Computed values

We ran r2SCAN on the (111) surface of Pd16S7 (I-43m) and found that its γ_surf is 1.1 J m-2.

When tetragonal Lu2BiO2 (I4/mmm) is calculated with r2SCAN, the bulk modulus K is 81 GPa.

When YRhO3 (Pnma) is calculated with fully quasi-harmonic phonons in HSE06 (with r2SCAN's k-mesh correction), the directionally averaged coefficient of linear thermal expansion at room temperature from HSE06 within the full quasiharmonic approximation is 7.2 10⁻⁶/K.

We ran r2SCAN on rhombohedral CoCu (R-3m) and found that its total magnetic moment per atom is 0.9 μB per atom.

We ran r2SCAN on orthorhombic Sc5Ga2Sb2 (Cmce) and found that its bulk modulus K is 77 GPa.

When the (010) surface of Rh16Pt7Ge (Cm) is calculated with r2SCAN, the γ_surf is 2.4 J m-2.

When tetragonal Ba2SnO4 (P4/mmm) is calculated with r2SCAN, the bulk modulus K is 115 GPa.

When a (1 1 -1)-oriented monoclinic Mn2Ga2Ge surface (C2/m) is calculated with r2SCAN, the work function Φ is 4.1 eV.